Simulation summary

Crystal; System; Functional; Remark; Gibbs energy of the reactant complex relative to the separated reactants (25 °C) [kJ/mol]; Gibbs energy of the first transition state relative to the separated reactants (Hf-F forms, 25 °C) [kJ/mol]; Gibbs energy of the intermediate relative to the separated reactants (with the bond whole and a new group other than water on the metal, 25 °C) [kJ/mol]; Gibbs energy of the second transition state relative to the separated reactants (Hf-O breaks, 25 °C) [kJ/mol]; Gibbs energy of the product complex relative to the separated reactants (25 °C) [kJ/mol]
F⁻ attack on a Hf(OH)3-OHf(OH)3 cluster representing HfO2 with Hf–O bond rupture in aqueous medium; 4 further explicit waters, etchant at 1 mol/L, a path on which the metal first binds the new group; ωB97M-V/C-PCM//B3LYP-D4; "this method missed its lab check; includes the metal's uptake of water; the metal may hold too few waters; forms with a further bridge, which can be much lower, were left out"; -154.1; -129.5; -206.8; -149.6; -188.2